Calculated properties

Compound	Functional	Remark	log10 of the rate constant of the forward reaction in s⁻¹ at 200 °C	log10 of the rate constant of the forward reaction in s⁻¹ at 300 °C	log10 of the rate constant of the forward reaction in s⁻¹ at 400 °C	log10 kb (s⁻¹ per site, unit coverages) at 300 °C	log10 of the fraction of gas-phase collisions with the surface that lead to reaction at 300 °C
splitting of chemisorbed or physisorbed CH3OH into CH3* + OH* on aluminum-terminated θ-CuAl2(001)	harmonic transition-state theory on rev-vdW-DF2	this method missed its lab check on barriers	3.5	5.4	6.9	-10.5	-4.2